HSE06 predicts that an O-for-As substitution in MgGa2SnAs4 in I-42m has a transition level above valence band (+1/-1) of 0.74 eV and a transition level below conduction band (+1/-1) of 0.43 eV.

HSE06 predicts that B on Sn's site in SrCaSn in Pnma has a transition level above valence band (0/-1) of 0.39 eV and a transition level below conduction band (0/-1) of 0.29 eV.

r2SCAN with HSE06 band edges predicts that a Fe-for-Hf substitution in Hf2ON2 in P1 (site 1a at 0.53 0.76 0.72) (remark: further charges may be stable) has a transition level above valence band (+1/0) of 0.39 eV.

HSE06 predicts that interstitial In in BaIn2O4 in P21/c has a transition level above valence band (+3/+1) of 2.03 eV and a transition level below conduction band (+3/+1) of 0.75 eV.

DD-RSH-CAM predicts that interstitial Ge in Ba2Ge in Pnma has a transition level above valence band (+1/0) of 0.11 eV and a transition level below conduction band (+1/0) of 0.08 eV.

DD-RSH-CAM gives a S vacancy defect in alpha-tin monosulfide (remark: further charges may be stable) a transition level above valence band (+2/0) of 0.51 eV and a transition level below conduction band (+2/0) of 0.57 eV.

HSE06 gives Te on Sb's site in GeSb2Te4 in R3m (site 3a at 0 0 0.57) (remark: further charges may be stable) a transition level above valence band (+1/-1) of 0.16 eV and a transition level below conduction band (+1/-1) of 0.24 eV.

HSE06 predicts that an O-for-S substitution in BaRh2Ge4S6 in Pbca (site 8c at 0.01 0.11 0.96) has a transition level above valence band (0/-2) of 1.53 eV and a transition level below conduction band (0/-2) of 0.53 eV.

PBE0 gives the F-N pair (F_O–N_O) in rhombohedral perovskite LAO (remark: the host may rearrange around F_O–N_O(+3)) a transition level above valence band (+4/+3) of 1.49 eV.

HSE06 gives a N-for-Se substitution in lanthanum diselenide in P21/c (site 4e at 0.5 0.68 0.38) a transition level above valence band (0/-1) of 0.00 eV and a transition level below conduction band (0/-1) of 0.68 eV.

r2SCAN with HSE06 band edges predicts that a Cr-for-Zn substitution in indium gallium zinc oxide in R3m has a transition level above valence band (+3/+2) of 0.71 eV, a transition level below conduction band (+3/+2) of 2.29 eV, a transition level above valence band (+2/+1) of 2.31 eV and a transition level below conduction band (+2/+1) of 0.69 eV.

r2SCAN with HSE06 band edges gives Zr on the W site in Fr2ZrW3O12 in C2 (site 4c at 0.25 0.73 0.98) a transition level above valence band (+2/+1) of 0.92 eV and a transition level below conduction band (+2/+1) of 3.46 eV.

r2SCAN with HSE06 band edges gives an O vacancy defect in Cd2ZnO3 in Imm2 (site 2b at 0 0.5 0.72) (remark: further charges may be stable) a transition level above valence band (+2/+1) of 1.22 eV, a transition level below conduction band (+2/+1) of 0.04 eV, a transition level above valence band (+1/0) of 1.25 eV and a transition level below conduction band (+1/0) of 0.01 eV.

DD-RSH-CAM predicts that Cu on Si's site in zinc-blende GeSi in F-43m has a transition level above valence band (0/-1) of 0.41 eV, a transition level below conduction band (0/-1) of 0.59 eV, a transition level above valence band (-1/-2) of 0.82 eV and a transition level below conduction band (-1/-2) of 0.19 eV.

HSE06 predicts that an Al vacancy defect in Sr5CaAl2O8F2 in Fmm2 (remark: further charges may be stable) has a transition level above valence band (+3/+2) of 0.75 eV.

DD-RSH-CAM predicts that a Ga-for-Ge substitution in Ge2SeS in Pmc21 (site 2b at 0.5 0.36 0.25) has a transition level above valence band (+1/0) of 0.49 eV, a transition level below conduction band (+1/0) of 1.02 eV, a transition level above valence band (0/-1) of 0.56 eV and a transition level below conduction band (0/-1) of 0.95 eV.

r2SCAN with HSE06 band edges predicts that a Nd-for-Ba substitution in Ba4Sb6O19 in I23 (remark: further charges may be stable; 4f levels left out) has a transition level above valence band (+1/0) of 2.73 eV.

HSE06 predicts that Sn on Bi's site in Bi2Se3 in C2/m (site 4i at 0.02 0 0.29) (remark: further charges may be stable) has a transition level above valence band (+1/-1) of 0.56 eV and a transition level below conduction band (+1/-1) of 0.29 eV.

DD-RSH-CAM gives a P vacancy defect in Cu2P7 in C2/m (site 8j at 0.02 0.25 0.58) (remark: further charges may be stable) a transition level above valence band (+1/0) of 0.71 eV, a transition level below conduction band (+1/0) of 0.57 eV, a transition level above valence band (0/-1) of 1.24 eV and a transition level below conduction band (0/-1) of 0.03 eV.

r2SCAN with HSE06 band edges gives a Zr-for-Hf substitution in rutile hafnia (remark: further charges may be stable) a transition level above valence band (0/-2) of 5.25 eV, a transition level below conduction band (0/-2) of 0.39 eV and a transition level below conduction band (-2/-4) of 0.25 eV.

r2SCAN with HSE06 band edges gives a W-for-Nb substitution in double perovskite Sr2DyNbO6 (remark: 4f levels left out) a transition level above valence band (+1/0) of 4.16 eV, a transition level below conduction band (+1/0) of 0.71 eV, a transition level above valence band (0/-1) of 4.60 eV and a transition level below conduction band (0/-1) of 0.27 eV.

r2SCAN+rVV10 with HSE06 band edges predicts that interstitial Te in Sr3TeS2 in Immm has a transition level above valence band (+1/0) of 0.36 eV, a transition level below conduction band (+1/0) of 2.28 eV, a transition level above valence band (0/-2) of 2.14 eV and a transition level below conduction band (0/-2) of 0.51 eV.

HSE06 predicts that a N-for-S substitution in platinum disulfide in R-3m has a transition level above valence band (0/-1) of 1.60 eV and a transition level below conduction band (0/-1) of 0.47 eV.

HSE06 predicts that F on S's site in AgBiS2 in R-3m (remark: further charges may be stable) has a transition level above valence band (+1/-1) of 1.03 eV and a transition level below conduction band (+1/-1) of 0.08 eV.